Simulation summary

At the DFT-PBEsol level, Ni7RuSi12 (space group C222) (remark: doubtful: the cell and its end members may not have kept one structure) shows a mixing energy relative to Ru2Si3 and Ni2Si3 in the P-4c2 structure of 29.39 meV atom⁻¹.